hexagonal BaGe3O4 (No. 190), +2.4% (10-10) biaxial strain, out-of-plane dimension fixed; B3LYP; computed min. direct gap: 3.749 eV
tetragonal BiAsOS2 (No. 129), lattice fixed to that of BiSbOS2; HSE06+D3(BJ); computed min. direct gap: 0.991 eV